| compound | symmetry | method | remark | conduction-band effective mass [m₀] |
|---|---|---|---|---|
| Cs2TaSI5 | No. 107 | optB88-vdW | doubtful | 0.90 |
| Cd3ZnTe4 | No. 6 | GGA-PBEsol | - | 0.07 |
| MgPb3Ga4O10 | No. 1 | MS-B86bl | doubtful | 0.99 |
| LiIrS2 | No. 164 | GAM | doubtful | 0.48 |
| Rb2LaBiSe4 | No. 10 | GGA-PBEsol | doubtful | 0.33 |
| YAlPAs | No. 156 | EV93 | - | 0.19 |
| Zr2SnS5Se | No. 156 | r2SCAN+D3(BJ) | - | 0.55 |
| Rb2NaIrCl6 | Fm-3m | WC | - | 0.65 |
| Ca2Mg2SiGe | No. 26 | TASK | - | 0.53 |
| Mg2BeHgTe4 | No. 111 | SCAN+rVV10 | doubtful | 0.13 |
| MgAg2GeO4 | No. 82 | GGA-PBEsol | doubtful: the gap is so narrow that the bands may be inverted | 0.23 |
| Cu3VS3Se | No. 160 | TASK | - | 2.00 |
| Tl2TeCl2Br4 | I4/m | HSE | - | 0.62 |
| KLiSe6At2 | No. 146 | r²SCAN | - | 0.56 |
| Cd3Ga3Sb3SeS2 | No. 8 | r²SCAN | - | 0.08 |
| Mg2Pb4Se5Te | No. 156 | r2SCAN+SOC | - | 0.46 |